DFT results

[PBEsol on rescaled r2SCAN geometries] TaP (tantalum monophosphide) in I4_1md, #109, self-supporting film (orientation (112), thickness 1.74 nm), 16 atomic planes, top and bottom surfaces differ, upper one terminated by Ta (remark: not checked against measurements): excess energy with respect to bulk at 0 K = 0.285 eV/atom, effective surface energy γ_eff at 0 K (excess energy per nominal area) = 2.55 J m⁻²
[GGA-PBEsol] CoAl (cobalt monoaluminide) in Pm-3m, #221, self-supporting film (orientation (111), thickness 1.87 nm), 23-atomic-layer slab with two Al-terminated surfaces (remark: not checked against measurements): energy per atom relative to the bulk crystal at 0 K (excess atoms referenced to Al metal) = 0.148 eV/atom, surface energy per nominal area at 0 K (excess atoms referenced to Al metal) = 1.97 J m⁻²